Computed values

With HSE06-D3//r²SCAN+rVV10, we obtain for In(NMe2)3 adsorbed on bare wurtzite ZnO(10-10) (associative (non-dissociative) adsorption at 0.54 nm⁻²) (remark: not checked against measurements; counts from the monomer, though the vapour can be largely dimers) an E_ads (negative for stable adsorption) of -4.28 eV.